Zr₃TiGe₄O₁₂ (Pm) by HSE06, of the electrons alone, at long wavelengths → real part of the refractive index 2.148, n_max − n_min 0.144
(112̄3)-oriented In₃S surface (R3̄m) by r2SCAN+rVV10 → vacuum work function 3.9 eV
(311)-oriented Pd₅Te₂ surface (C2/c) by r²SCAN → surface energy σ 0.5 J m-2
Mg₅ZnO₆ (C2/m) by r2SCAN+U → magnetic moment per atom 0.0 μ_B/atom